{"formula": "P2V2O7", "sg": "P21/c", "xc": "DFT-r2SCAN", "maximum spin magnetic moment on a single atom [μ_B]": 2.660}
{"formula": "Ba2TiVS6", "sg": "P-3m1", "case": "+2% biaxial strain parallel to (0001), zero out-of-plane strain", "xc": "DFT-PBE", "maximum spin magnetic moment on a single atom [μ_B]": 0.188, "strain energy E_s [meV atom⁻¹]": 5.559, "average of the two in-plane principal stresses (tension taken as positive) [GPa]": 1.957}
{"formula": "LaGdCuO4", "sg": "I4mm", "xc": "DFT-HSE06", "maximum spin magnetic moment on a single atom [μ_B]": 6.860}
{"formula": "KMnZn3F9", "sg": "P-6c2", "xc": "PBE+U", "maximum spin magnetic moment on a single atom [μ_B]": 4.680}
{"formula": "Ag2CrI6O18", "sg": "R-3", "xc": "PBE+U", "maximum spin magnetic moment on a single atom [μ_B]": 2.170}
{"formula": "antiperovskite Fe3RhN", "sg": "Pm-3m", "case": "-0.5% biaxial strain in the (001) plane", "xc": "DFT-PBE", "maximum spin magnetic moment on a single atom [μ_B]": 2.516, "strain energy E_s [meV atom⁻¹]": 0.607, "average of the two in-plane principal stresses (tension taken as positive) [GPa]": -1.763}
{"formula": "CdMnTi2O6", "sg": "Pmc21", "xc": "DFT-r2SCAN", "maximum spin magnetic moment on a single atom [μ_B]": 4.540}
{"formula": "V-phase Ti4Ni4Si7", "xc": "DFT-PBE", "maximum spin magnetic moment on a single atom [μ_B]": 0.000}